Simulation summary

La2Ir2Pt4Zn in C2/m was studied in r2SCAN+rVV10 (remark: doubtful: it includes the strain energy of another functional's geometry), where its energy of mixing from La2Pt6Zn and La2Ir6Zn in the P-3m1 structure equals 61.21 meV/atom.